DFT results

Q: What does harmonic transition-state theory on rev-vdW-DF2 give for CH<sub>3</sub>N(CH<sub>2</sub>)NH<sub>2</sub>* → CH<sub>2</sub>N(CH<sub>2</sub>)NH<sub>2</sub>* + H* on Ir(111) (remark: this method missed its lab check on barriers)?
A: The log₁₀ of the forward rate constant k<sub>f</sub> (s⁻¹) at 200 °C is 6.5, the log₁₀ of the forward rate constant k<sub>f</sub> (s⁻¹) at 300 °C is 7.7, the log₁₀ of the forward rate constant k<sub>f</sub> (s⁻¹) at 400 °C is 8.5 and the log10 of the reverse rate coefficient in s⁻¹ per surface site at 300 °C, for unit coverages of the reacting species is 4.9.

Task: estimate the ωB97X-D3(BJ) result for gaseous MnOCl2 (name: dichlorooxomanganese).
Answer: ω<sub>harm</sub> (mode 1 of 6, numbered by increasing wavenumber) 114 cm-1, ω<sub>harm</sub> (mode 2 of 6, numbered by increasing wavenumber) 119 cm-1, ω<sub>harm</sub> (mode 3 of 6, numbered by increasing wavenumber) 224 cm-1, ω<sub>harm</sub> (mode 4 of 6, numbered by increasing wavenumber) 405 cm-1, ω<sub>harm</sub> (mode 5 of 6, numbered by increasing wavenumber) 517 cm-1 and ω<sub>harm</sub> (mode 6 of 6, numbered by increasing wavenumber) 976 cm-1

Q: What does PBEsol on HSE06 geometries give for substitutional In on the Zn site complexed with a missing Zn atom in wurtzite zinc oxide (P6<sub>3</sub>mc) (charge +1, spin 1, about Cs symmetry, nucleus: Zn with 4 O at 1.93 to 2.02 Å, 2.02 Å from the atom with the most spin, mean of 2 alike)?
A: The quadrupole coupling constant of ⁶⁷Zn is 8.72 MHz and the net unpaired spin inside the atomic Voronoi polyhedron is 0.019 electrons.

Task: estimate the HSE06 result for oxygen vacancy near the interface of (0001)-oriented Al<sub>0.25</sub>Ga<sub>0.75</sub>N with Al<sub>2</sub>O<sub>3</sub> (2.7 Å into amorphous Al<sub>2</sub>O<sub>3</sub> from interface 1 (Ga face, (0001), of Al<sub>0.25</sub>Ga<sub>0.75</sub>N), site bonded to 4 Al) (remark: one site in one model).
Answer: net spin magnetic moment in charge state 0 0.00 Bohr magnetons and d<sub>min</sub>(Al–Al) across the vacancy, q = 0 2.46 Å

Task: estimate the GGA-PBEsol result for tetragonal (P42/nmc) HfO2 with Al on 6.25% of the cation sites and compensating vacancies on 1.56% of the O sites (clamped to the polar phase's (111) plane at +1% biaxial strain, in its own lowest orientation, one quasi-random Hf30Al2O63 cell) (remark: the same calculation in r2SCAN+rVV10 missed its lab check; the tetragonal cell is distorted, and is tetragonal only on average).
Answer: direction-averaged clamped-strain static permittivity 34.2, out-of-plane static dielectric constant (constant strain, fourfold axis ~55° from the surface normal) 32.6, smallest principal static relative permittivity, strain-clamped 21.8, middle principal static relative permittivity at fixed strain 37.3 and greatest principal value of the static relative permittivity tensor at zero strain change 43.5

Task: estimate the RPBE ΔSCF on r2SCAN+rVV10 geometries result for a surface Ti atom (bonded to 5 Si, and to O of the adsorbate; level with the adsorbate-free surface's top heavy atom) beside reacted O2 (split into 2 × O (on Si and Ti)) on bare C54-TiSi2(001) (coverage 0.64 per nm²) (remark: its lab check passed, but had no case like this; the thin slab distorts; the surface is metastable, as it has a lower form; its calibration, in a metal, may not carry over; other products may be lower).
Answer: Ti 2p3/2 core-level binding energy (CLBE, Fermi-level reference, aligned to one measured peak) 454.33 eV

Q: What does HSE06 at r2SCAN's lattice give for a N interstitial in α-alumina (R-3c) (charge -1, C1 symmetry, local vibrational mode: the highest of 2, mainly a stretch of O-N) (remark: its lab check passed, but had no case like this)?
A: The harmonic wavenumber ν̃ is 1080 cm-1.

Task: estimate the scalar-relativistic r2SCAN result for an isolated system of one neutral strontium atom and one neutral bismuth atom (interaction energy as a fraction of the bare internuclear repulsion, lowest state identified) (remark: not checked against measurements).
Answer: Coulomb screening function at an internuclear distance of 0.8 Å 0.0130, Coulomb screening function at an internuclear distance of 0.9 Å 0.00912 and Coulomb screening function at an internuclear distance of 1 Å 0.00652

Task: estimate the r2SCAN + Boltzmann transport with a constant mean free path result for LuCuSi (P6<sub>3</sub>/mmc) (structure optimized with r2SCAN) (remark: not checked against measurements).
Answer: orbital magnetoresistance with the field perpendicular to the current (three-axis average, field × mean free path = 100 T nm) 2.2 %, orbital magnetoresistance with the field perpendicular to the current (three-axis average, field × mean free path = 1000 T nm) 68 %, three-axis-averaged longitudinal orbital magnetoresistance at Bλ = 100 T·nm 0.39 % and three-axis-averaged longitudinal orbital magnetoresistance at Bλ = 1000 T·nm 7.8 %

Task: estimate the RPBE on rescaled rev-vdW-DF2 geometries result for O_Rh in Rh(110) (site depth 5.2 Å) (oxygen relaxes away from the ideal site) (remark: the same calculation in rev-vdW-DF2 missed its lab check on pure metals).
Answer: E<sub>f</sub>(O_Rh) referenced to H<sub>2</sub>O(g) − H<sub>2</sub>(g) and solid Rh 3.74 eV

Task: estimate the GGA-PBEsol result for Zr<sub>5</sub>Ir<sub>3</sub> (P6<sub>3</sub>/mcm) (structure optimized with r2SCAN).
Answer: ρλ along the a axis at constant λ 31.5 ×10⁻¹⁶ Ω m², resistivity–mean free path product for transport along c, constant-λ approximation 10.0 ×10⁻¹⁶ Ω m² and ρλ product (constant mean free path, from the direction-averaged conductivity) 18.4 ×10⁻¹⁶ Ω m²

Task: estimate the r2SCAN+rVV10 result for the reaction Zr-O + H2O → Zr-OH + H-O of one molecule with one Zr-O bond in amorphous ZrSiO<sub>4</sub> network (at one 2.02 Å bond picked for a low product, with the attacked Zr bonded to 6 O, and the leaving O to 3 Zr at angles of 92° and 159° to the bond, with the molecule beside it, before it reacts) (remark: a learned potential made the glass; other bonds change too).
Answer: Bader charge on Zr at the site of attack 2.73 e, partial charge (Bader) on the leaving O -1.27 e, q<sub>Bader</sub>(O of the molecule) -1.34 e and AIM charge on the hydrogen atom being transferred 0.67 e

Q: What does optB88-vdW//r2SCAN+rVV10 give for Si3H8 adsorbed on Si(100)-(2×1), with one H on each dimer atom (1.18 nm² cell) (remark: not checked against measurements)?
A: The molecular adsorption energy, E(surface + molecule) − E(surface) − E(molecule) is -0.59 eV.

Task: estimate the ωB97X-D3(BJ) result for the gas-phase ligand exchange Ir(EtCp)(cod) + Al(CH3)3 → Ir(CH3)(cod) + Al(EtCp)(CH3)2 (cod: 1,5-cyclooctadiene).
Answer: length of the reacting Ir–C bond in the first reactant 2.21 Å, Mayer bond order of the reacting Ir-C bond in the first reactant 1.95, net charge on the Ir atom in reactant 1 by Hirshfeld partitioning 0.19 e, length of the aluminum–carbon bond that reacts in the second reactant 1.96 Å, Mayer bond order of the second reactant's reacting aluminum–carbon bond 1.05 and q(Al) (Hirshfeld, second reactant) 0.59 e

Task: estimate the scalar-relativistic r2SCAN result for an isolated system of one neutral fluorine atom and one neutral hafnium atom (lowest-energy spin-unrestricted solution found).
Answer: number of excess majority-spin electrons at a distance of 0.2 Å 1, number of excess majority-spin electrons at a distance of 0.25 Å 1, number of excess majority-spin electrons at a distance of 0.3 Å 1, number of excess majority-spin electrons at a distance of 0.35 Å 1, number of excess majority-spin electrons at a distance of 0.4 Å 1 and number of excess majority-spin electrons at a distance of 0.45 Å 1

Q: What does HSE06 on r2SCAN+rVV10 geometries give for vacancy-compensated Y-doped Hf<sub>0.5</sub>Zr<sub>0.5</sub>O<sub>2</sub> (monoclinic, P21/c) with 6.25% Y on cation sites and 1.56% vacancies on O sites (epitaxial constraint: polar phase (001), biaxial strain 0%, orientation of lowest energy for this phase, 1 SQS, Hf<sub>15</sub>Zr<sub>15</sub>Y<sub>2</sub>O<sub>63</sub>) (remark: not checked against measurements)?
A: The ΔE relative to the polar Pca2_1 film is -44.3 meV per formula unit.

Q: What does HSE06 give for substitutional Si on the Te site in tellurantimony (antimony telluride) (3a site, CN = 6 (Sb), d<sub>avg</sub> = 3.17 Å) (remark: a further charge may be stable; this method missed its lab check)?
A: The most positive stable charge is 0.00 e and the lower end of the stable charge-state range is -2 e.

Task: estimate the rev-vdW-DF2 + harmonic transition-state theory result for C diffusion into the Si-terminated PtSi(011) surface (axes b < a < c, 1.3 C atoms/nm², from its most stable site up to 2.37 Å deep to that 2.37 to 4.73 Å deep) (remark: not checked against measurements; a host atom moved far off its site).
Answer: log₁₀(k/s⁻¹) at 200 °C 3.4, log₁₀(k/s⁻¹) at 300 °C 5.1 and log₁₀(k/s⁻¹) at 400 °C 6.3

Task: estimate the GGA-PBEsol result for the Mo_2 cluster on a 1T-PtSe<sub>2</sub> monolayer (lowest-energy isomer identified, without surface reaction) (remark: the same calculation in r2SCAN+rVV10 missed its lab check; rests on an intact structure that is metastable against reacting with the surface).
Answer: E/atom above the bulk metal 3.71 eV and per-atom atomisation energy of the adsorbed cluster into gas-phase atoms, leaving the clean slab 3.40 eV

Task: estimate the GGA-PBEsol result for SrTiO<sub>3</sub> with the perovskite structure (P1 phase, (111) thin film with +1% in-plane biaxial strain, axes a<sub>pc</sub> ≤ b<sub>pc</sub> ≤ c<sub>pc</sub>) (remark: not checked against measurements; functionals disagree on how polar it is; omits the quantum motion that keeps real SrTiO3 non-polar).
Answer: mean polar off-centring of titanium along the a axis 0.075 Å, average polar shift of Ti in the b direction 0.065 Å and average polar displacement of Ti along c 0.060 Å

Task: estimate the r2SCAN on PBEsol geometries result for the Cu vacancy at the 1/2⟨110⟩ 60° dislocation in Cu (Fm-3m) (Burgers vector 1/2⟨110⟩, line along ⟨110⟩, glide plane (111), one defect per 7.6 Å of line) (remark: this method missed its lab check).
Answer: defect–dislocation binding energy, positive for attraction 0.33 eV

Q: What does optB88-vdW//rev-vdW-DF2 give for CH<sub>2</sub>CH adspecies on the Si termination of tetragonal WSi<sub>2</sub>(112) (remark: the same calculation in rev-vdW-DF2 missed its lab check)?
A: The E<sub>form</sub> using CH<sub>4</sub> gas and H<sub>2</sub> gas as references is 1.64 eV.

Q: What does r²SCAN give for an O atom (bonded to 3 In; 2.71 Å from the defect) at interstitial H (charge -1; as H on metal; nearest metals In at 1.9 Å, In at 2.0 Å, In at 2.4 Å, Ga at 2.7 Å and Ga at 3.2 Å) in a-In-Ga-O (cation ratio In:Ga = 2:1) (remark: not checked against measurements; a learned potential made the glass; usually not the lowest form at this charge; without the cell's charged background, about 0.2 eV higher per unit of positive charge; with the core hole its sign may differ)?
A: The initial-state oxygen 1s core-electron binding energy minus its mean value in the film without defects is -0.49 eV and the initial-state contribution to the O 1s binding energy shift, referenced to the same atom with no defect present is -0.08 eV.

Task: estimate the ωB97M-V//ωB97X-D3(BJ) result for electron-impact ion-pair formation from gas-phase Hf(SH) giving Hf⁺ + SH⁻ (remark: not checked against measurements; spin-contaminated; an atom's spin-orbit lowering may be too small; the neutral has a lower form).
Answer: thermodynamic energy threshold E<sub>thr</sub> at 0 K 7.95 eV